TiHfSSe3 in Pm, monoclinic, applied [010]–[100] shear of +1.5%; r²SCAN+D3(BJ); average nearest-neighbor distance 2.518 angstrom; minimum first-shell coordination distance d_min of Se 2.560 angstrom; longest center-to-vertex distance in the Se coordination polyhedron 2.652 angstrom
NiAs-type scandium monotelluride in P6_3/mmc, hexagonal, applied [1-100]–[11-20] shear of +2.25%; r2SCAN; average nearest-neighbor distance 2.946 angstrom; minimum first-shell coordination distance d_min of Sc 2.946 angstrom; longest center-to-vertex distance in the Sc coordination polyhedron 2.961 angstrom
CdCr2VO6 in R3; r2SCAN (remark: doubtful: the cells may differ in a second way, such as a distortion that only some of them made, so their differences needn't come from the stated change); average nearest-neighbor distance 1.959 angstrom; minimum first-shell coordination distance d_min of O 1.915 angstrom
Al2Fe5Cr in I4/mmm, tetragonal, +2.4% strain along [001], no Poisson relaxation; PBEsol; average nearest-neighbor distance 2.421 angstrom; minimum first-shell coordination distance d_min of Al 2.491 angstrom; longest center-to-vertex distance in the Al coordination polyhedron 2.903 angstrom
Pt6IrFe in I4/mmm, tetragonal, under biaxial strain of +2% in the (001) plane, other dimensions fixed; PBEsol; average nearest-neighbor distance 2.725 angstrom; minimum first-shell coordination distance d_min of Ir 2.704 angstrom; longest center-to-vertex distance in the Ir coordination polyhedron 2.784 angstrom
HfTaNb4B8 in C2/m, +2.25% biaxial strain in the (001) plane, other dimensions held; r2SCAN; average nearest-neighbor distance 2.107 angstrom; minimum first-shell coordination distance d_min of Ta 2.472 angstrom; longest center-to-vertex distance in the Ta coordination polyhedron 2.536 angstrom
Al2HfF8 in C2/m, monoclinic, under biaxial strain of +2% in the (010) plane, other dimensions fixed; HSE06; average nearest-neighbor distance 1.929 angstrom; minimum first-shell coordination distance d_min of Hf 2.004 angstrom; longest center-to-vertex distance in the Hf coordination polyhedron 2.006 angstrom
SnPt2STe4Se in Cm, +1.5% shear strain between [001] and [010]; r²SCAN+D3(BJ); average nearest-neighbor distance 2.593 angstrom; minimum first-shell coordination distance d_min of Te 2.657 angstrom; longest center-to-vertex distance in the Te coordination polyhedron 3.537 angstrom